Computed values

r²SCAN run on Al4N2PAs (Cm) finished: density = 3.240 g/cm^3, mean NN distance = 2.038 Å, unit-cell parameter a = 11.89 Å, b-axis lattice constant = 3.490 Å, lattice parameter c = 6.062 Å, cell angle beta (conventional cell) = 99.72 degrees
r²SCAN run on Ru4RhAl5 (P4/mmm) finished: density = 8.052 g/cm^3, mean NN distance = 2.574 Å, unit-cell parameter a = 2.981 Å, lattice parameter c = 14.90 Å, average Rh-site bond length (8 nearest neighbors) = 2.603 Å
GGA-PBEsol run on Sr2MgAl (P4mm) finished: density = 2.799 g/cm^3, mean NN distance = 3.256 Å, unit-cell parameter a = 3.812 Å, lattice parameter c = 9.246 Å, average Mg-site bond length (13 nearest neighbors) = 3.461 Å
r²SCAN run on Nb3As (Pm-3n) finished: density = 8.725 g/cm^3, mean NN distance = 2.638 Å, unit-cell parameter a = 5.125 Å, average Nb-site bond length (14 nearest neighbors) = 2.978 Å